Calculated properties

formula & space group & case & theory & remark & result \\
\hline
wurtzite AlN & - & complex formed by a H interstitial defect and a Ca dopant on an Al site, charge -1, spin 1/2, about Cs symmetry, nucleus: Al with 4 N at 1.88 to 1.90 Å, 4.02 Å from the atom with the most spin & r²SCAN on HSE06 geometries & this charge is never the stable one & quadrupole coupling eQVzz/h of ²⁷Al 1.99 MHz; net spin on the atom (in its Voronoi cell) 0.010 electrons \\
near-interface V_S, amorphous HfO$_{2}$ on 1L MoS$_{2}$ & - & 1.5 Å from interface 1 on the monolayer MoS$_{2}$ side, 3-fold Mo-coordinated site & HSE06+D3(BJ) & one site in one model & net spin moment (charge state 0) 0.00 μB; shortest distance across the vacancy, Mo-Mo (charge state 0) 3.08 Å \\
otherwise clean Ge(001)-2×1, strained by +1.5% in its plane & - & reaction SiH3* → SiH2* + H* (decomposition of an adsorbed fragment; the group's H moves to a surface Ge atom that is three or more bonds from its site, and its Si atom bonds to a surface Ge atom that is two bonds from its site) at the two atoms of one dimer (Ge-SiH3 and Ge-H), 2.64 nm² cell & HSE06-D3(BJ)//r²SCAN+rVV10 & r2SCAN+rVV10 missed its lab check on barriers; a lower path may exist; other bonds change too; the products lie above the transition state; the saddle covers only part of the step & activation barrier 1.50 eV \\
N1 Ta1 & P-62m & He interstitial defect, additional low-energy He_i geometry, neighbours Ta ×1 and N ×3, nearest pristine-lattice Ta site at 1.57 Å & RPBE on rescaled r²SCAN geometries & not checked against measurements & relative energy (above r2SCAN's most stable site, which has He next to 4 Ta and 6 N; without zero-point energy) -0.01 eV \\
Al8SbAs7 & F-43m & vanadium (V, which isn't a vacancy) on Al's site, an ordered alloy, on the 16e site with 3 As + 1 Sb neighbours at a mean 2.49 Å & DFT-HSE06 & this method missed its lab check on levels & zero phonon line (hole capture at charge -1) 1.48 eV; relaxation energy (hole capture at charge -1) 0.19 eV; mean phonon energy (hole capture at charge -1) 30 meV; lower bound on the Huang Rhys factor (hole capture at charge -1) 6.4; classical barrier to nonradiative capture (hole capture at charge -1) 2.18 eV; emission peak if radiative (hole capture at charge -1) 1.29 eV \\
a-InGaZnO (In:Ga:Zn = 2:3:1) & - & H atom (of a hydroxyl; nearest O at 1.011 and 1.53 Å; its O has Ga at 1.88 Å (which has 4 O), Ga at 1.95 Å (5 O)) at interstitial H (charge +1; as a hydroxyl; nearest metals Ga at 2.3 Å, Ga at 2.5 Å, Ga at 2.5 Å, Ga at 2.9 Å and Zn at 3.0 Å) & DFT-r2SCAN & such values missed their lab check, which had only other elements; a learned potential made the glass; includes a lasting rearrangement of the glass & quadrupole coupling C_Q of ²H 0.167 MHz; field-gradient asymmetry η 0.15 \\
the reaction HCl* → Cl* + H* on Si-terminated NbSi2(10-12) precovered with 5.2 Cl per nm² & - & 1.53 nm² cell & optB88-vdW//rev-vdW-DF2 & the same calculation in rev-vdW-DF2 missed its lab check on clean surfaces' barriers; any barrier to entering the layer is left out & energy of the transition state relative to the gas-phase reactant -0.05 eV \\
a-InGaZnO (In:Ga:Zn = 2:1:2) & - & O atom (bonded to 1 In and 3 Zn; 3.63 Å from the defect) at interstitial H (charge +1; as a hydroxyl; nearest metals Zn at 2.5 Å, In at 2.6 Å, In at 2.7 Å, Zn at 2.9 Å and In at 3.1 Å) & DFT-r2SCAN & not checked against measurements; a learned potential made the glass; without the cell's charged background, about 0.2 eV higher per unit of positive charge; with the core hole its sign may differ & initial-state O 1s binding-energy shift (relative to its element's mean in the defect-free film) -0.15 eV; initial-state O 1s binding-energy shift (relative to the same atom without the defect) 0.04 eV \\
gaseous IO2 & - & name: iodine dioxide & binary-encounter-Bethe (BEB) theory on Hartree-Fock orbitals with an ωB97M-V threshold & this method missed its lab check; its ionization threshold is unsure & peak total electron-impact ionization cross section 6.66 Å² \\
Mo1 S2 & - & Mo recoil, 2H, atom with 6 S neighbours, 150-atom supercell, 0 K, lattice constants from r2SCAN+rVV10, PKA direction ≈3° from [10-10], 65° from the direction to a bonded neighbour, path passing 1.4 Å from the Mo atom 2.8 Å along it, one MD run with a 51.4 eV PKA & r²SCAN molecular dynamics & - & potential energy over the perfect crystal's (at 763.47 fs) 21.81 eV; potential energy over the perfect crystal's (at 1144.77 fs) 18.66 eV \\
reactant complex for gas-phase oxidative addition of HI to Mo(C$_{6}$H$_{6}$)(CO)$_{2}$ to give MoH(C$_{6}$H$_{6}$)I(CO)$_{2}$ & - & total electron spin 0 & PW6B95-D3(BJ)//ωB97X-D3(BJ) & not checked against measurements & enthalpy at 298 K relative to the separated reactants -82.8 kJ/mol \\
a-GaZnO (Ga:Zn = 5:1) & - & O atom (bonded to 2 Ga and 1 Zn; 2.86 Å from the defect) at an O vacancy holding one H (charge +1; as H on metal; the missing O was bonded to 3 Ga; nearest metals Ga at 1.9 Å, Ga at 2.0 Å, Ga at 2.1 Å, Ga at 3.0 Å and Ga at 3.5 Å) & DFT-r2SCAN & not checked against measurements; a learned potential made the glass; without the cell's charged background, about 0.2 eV higher per unit of positive charge; with the core hole its sign may differ & initial-state O 1s binding-energy shift (relative to its element's mean in the defect-free film) 0.29 eV; initial-state O 1s binding-energy shift (relative to the same atom without the defect) 0.39 eV \\
HF(ads) → F(ads) + H(ads) on Al$_{3}$Ti(110) (Al termination) with 15.0 F nm⁻² preadsorbed & - & cell cross-section 1.4 nm^2 & rev-vdW-DF2 & this method missed its lab check on clean surfaces' barriers; the surface itself rearranges; the layer rearranges into a lower form than its reference; the layer has a lower arrangement that the search missed; the barrier may be too high, as the path starts above the reactants' lowest state; counts from the reactant's rearranged layer; the top may be too high, as its layer is in a higher form than the reactant's; may include a further rebuilding of the surface; a lower path, on which other bonds change too, may exist; the saddle is mainly another motion than the bond's breaking & activation barrier from the adsorbed reactant 1.63 eV \\
Al1 N2 Ti1 & I4$_{1}$/amd & I interstitial defect, most stable configuration, I chemical potential from HI (reactant) and H$_{2}$ (product) & RPBE on rescaled r²SCAN geometries & not checked against measurements; the small cell strains the interstitial, raising its energy & solution energy (without zero-point energy) 13.58 eV; solution energy (with zero-point energy from r2SCAN) 13.62 eV \\
Pd in place of one Si atom 0.6 Å below the Co/Si-terminated CoSi(100) surface & - & - & RPBE on rescaled rev-vdW-DF2 geometries & the same calculation in rev-vdW-DF2 missed its lab check on pure metals & segregation energy (from the like site 4.4 Å deep, negative if this site is favored) -0.57 eV \\
monoclinic HfO2 & P21/c & Si on Hf's site next to Sn on Hf's site, charge -1, spin 1/2, about C1 symmetry, nucleus: Hf with 7 O at 2.05 to 2.26 Å, 4.02 Å from the atom with the most spin & DFT-HSE06 & this charge is never the stable one & net spin on the atom (in its Voronoi cell) 0.007 electrons; net p spin on the atom (in its PAW sphere) 0.001 electrons; net d spin on the atom (in its PAW sphere) 0.006 electrons \\
periclase (MgO) & - & complex formed by a Ti dopant on a Mg site and a B dopant on a Mg site, charge 0, spin 3/2, about C1 symmetry, nucleus: Ti with 6 O at 2.08 to 2.26 Å, part of the defect and with the most spin & PBEsol on HSE06 geometries & not checked against measurements; a state with opposed spins is lower; the ground state is unsure & quadrupole coupling eQVzz/h of ⁴⁷Ti -21.0 MHz \\
ordered Hf$_{0.5}$Zr$_{0.5}$O$_{2}$ & Pc & complex formed by a Sc dopant on a Hf site and a N dopant on an O site, polar orthorhombic phase, Hf and Zr in alternate (001) planes, charge +1, spin 1/2, on the O site with 2 Hf and 1 Zr at a mean 2.11 Å, about C1 symmetry, nucleus: O with 1 N at 1.39 Å, 1 Hf at 2.20 Å, 1 Sc at 2.27 Å and 1 Zr at 2.44 Å, 1.39 Å from the atom with the most spin & DFT-HSE06 & - & principal ¹⁷O hyperfine value (smallest in size) 9.34 MHz; principal ¹⁷O hyperfine value (middle in size) 13.0 MHz; principal ¹⁷O hyperfine value (largest in size) -58.9 MHz; core-polarization part of the isotropic ¹⁷O hyperfine coupling 17.4 MHz \\
reaction Al(N(CH3)2)(Cp)* → Al(Cp)* + N(CH3)2* on Al/Cu-terminated θ-CuAl2(101) & - & - & RPBE//rev-vdW-DF2 & this method puts whole depositions too far uphill & reaction energy (each species adsorbed separately) -0.21 eV \\
Mo on W's site in free-standing monolayer WSe2 (2H) under 2% biaxial compression & - & - & DFT-HSE06 & a lower bound, as the guest's own compounds aren't counted; not checked against measurements & formation energy when neutral (W-rich, with Mo from bcc Mo) -0.39 eV; formation energy when neutral (Se-rich, with Mo from bcc Mo) -2.29 eV \\
Hf(NMe2)4 adsorbed on GaN(10-10), with one OH on each top Ga and one H on each top N & - & coverage 1.01 per nm², intact & ωB97M-V//r²SCAN+rVV10 & not checked against measurements; at best metastable, as a reacted form is lower in r2SCAN+rVV10 & adsorption energy (negative if bound) -1.52 eV \\
monoclinic ZrO$_{2}$ & P2$_{1}$/c & Mn dopant on a Zr site, charge -1, spin 2, about C1 symmetry, nucleus: Zr with 7 O at 2.05 to 2.28 Å, 3.13 Å from the atom with the most spin & PBEsol on HSE06 geometries & - & net spin on the atom (in its Voronoi cell) 0.007 electrons \\
cubic In$_{2}$O$_{3}$ & - & complex formed by interstitial O and a Mo dopant on an In site, charge 0, C1 symmetry, local vibrational mode: the 5th highest of 6, mostly of atoms other than the defect's O, in a phonon gap & DFT-r2SCAN & its lab check passed, but had no case like this & harmonic wavenumber 278 cm-1 \\
the (21-31) twin boundary in hcp Ti & - & - & PBEsol + Landauer transport & the same calculation in r2SCAN missed its lab check; may depend on the cell's size; its magnetic state is unsure & specific resistance 2.77 fΩ m²; mean electron reflection probability 63.8 %; Landauer conductance per area 0.2297 ×10¹⁵ S/m² \\
bare Ru(0001) & - & band of the symmetric C-H stretch of CH2 bonded to C and Ru (one mode per cell) at the reacting site after the step Pt(MeCp)Me3 → C9H15Pt* + H* (Pt(MeCp)Me3 dissociates at a C-H bond of the ring's methyl), 1.0 nm² cell & DFT-PBEsol & such values missed their lab check in r2SCAN+rVV10; the product may have lower forms & harmonic wavenumber 2981 cm-1 \\
ZrSi2 & Cmcm & Rh migration by the vacancy mechanism, on Si's site, paired with a vacancy of Si, axes c < a < b & optB86b-vdW on r²SCAN geometries & the same calculation in r2SCAN missed its lab check & activation energy of diffusion at a fixed vacancy concentration 1.61 eV \\
α-quartz GeO2 & P3121 & Al on Ge's site next to P on Ge's site, charge +1, spin 1/2, about C1 symmetry, nucleus: Ge with 4 O at 1.73 to 1.75 Å, 3.99 Å from the atom with the most spin & r²SCAN on HSE06 geometries & HSE06, which gave the structure, may spread the hole too far; the isotropic part lacks core polarization & isotropic ⁷³Ge hyperfine coupling a 5.55 MHz; axial ⁷³Ge hyperfine coupling b (A∥ = a + 2b) -0.09 MHz \\
a-InGaO (In:Ga = 1:2) & - & In atom (bonded to 6 O; 3.39 Å from the defect) at an O vacancy holding one H (charge +1; as H on metal; the missing O was bonded to 1 In and 2 Ga; nearest metals Ga at 1.7 Å, In at 2.0 Å, Ga at 2.6 Å, Ga at 3.3 Å and In at 3.4 Å) & DFT-r2SCAN & not checked against measurements; a learned potential made the glass; without the cell's charged background, about 0.2 eV higher per unit of positive charge; with the core hole its sign may differ & initial-state In 1s binding-energy shift (relative to its element's mean in the defect-free film) -0.12 eV; initial-state In 1s binding-energy shift (relative to the same atom without the defect) -0.08 eV \\
α-cristobalite SiO2(101) with 4.9 single silanols per nm² & - & O atom (in CH5O3Si; bonded to H and O; accepting an H bond from O, donating an H bond to O) of the adsorbed product of the step O-SiH2Me* + O3 → O-SiHMe(OOOH)* (earlier: SiH3Me binds at O-H and loses H as H2), coverage 0.61 per nm² & r²SCAN ΔSCF on r²SCAN+rVV10 geometries & its lab check passed, but had no case like this; the product may have lower forms; less sure, as electrons probably drifted into a level that the hole pulls down & core-level O 1s binding energy (from the vacuum level of the adsorbate-free surface, calibrated to one measured line) 539.44 eV; core-level O 1s binding-energy shift (relative to the substrate's own line) 1.47 eV; final-state (screening) part of the O 1s shift (relative to the substrate's own line) -0.08 eV \\
elementary step IrCl* → Ir* + Cl* on Ir(111) in the presence of 3.9 preadsorbed N* per nm² & - & cell cross-section 1.03 nm^2 & RPBE//rev-vdW-DF2 & this method puts whole depositions too far uphill & reaction energy (each species adsorbed separately) 1.27 eV \\
4H-SiC & P6$_{3}$mc & Ag dopant on a Si site, 4H, Si(h) site, charge state -1, 2 unpaired electrons, free-carrier scattering neglected, defect concentration 1×10²⁰ cm⁻³ & r²SCAN + T-matrix and Boltzmann transport & this method missed its lab check on dopants that give free carriers; the defect's scattering is probably a little low; leaves out scattering by the defect's spin or reorientation; rough, as its electronic state depends on the k-points; the force constants are rough; sensitive to a small gap between the defect's levels & mean phonon-defect scattering rate from the force-constant change alone (2 THz) 2.8 ns⁻¹; mean phonon-defect scattering rate from the force-constant change alone (3 THz) 21 ns⁻¹; mean phonon-defect scattering rate from the force-constant change alone (4 THz) 130 ns⁻¹; mean phonon-defect scattering rate from the force-constant change alone (6 THz) 270 ns⁻¹; mean phonon-defect scattering rate from the force-constant change alone (8 THz) 200 ns⁻¹; mean phonon-defect scattering rate from the force-constant change alone (12 THz) 150 ns⁻¹ \\
O vacancy with added F near the HfO$_{2}$/GaN(0001) interface & - & HfO$_{2}$/GaN interface #1 (Ga-polar, (0001)), 0.8 Å on the amorphous HfO$_{2}$ side & DFT-HSE06 & one site in one model; includes a wider rearrangement of the stack; a lower structure may be missing; not checked against measurements & binding energy (positive if bound) relative to interstitial F 4.2 Å into the amorphous HfO2 (Fermi level at the VBM of GaN) 2.73 eV; binding energy (positive if bound) relative to interstitial F 4.2 Å into the amorphous HfO2 (Fermi level at mid-gap of GaN) 2.73 eV \\